Simulation summary

ZrRuAl [P-62m], (10-10) facet, film thickness 8.4 Å / r²SCAN / electron work function 3.81 eV
Ba3Ni2RuIr3As6 [F222] / PET-OMat-S (machine-learned potential) / bulk modulus K 70 GPa
Na2TlPS4 [I-42m] / GGA-PBEsol / theoretical widest gap in the density of states around EF 2.563 eV / theoretical energy of the lowest unoccupied state relative to the highest occupied state 2.563 eV
antiferrodistortive SrTiO3, substitutional Y on the Sr site, 1/8 substitution / GGA-PBEsol (remark: doubtful) / total magnetization of the cell 0.309 Bohr magnetons / maximum local spin moment 0.030 Bohr magnetons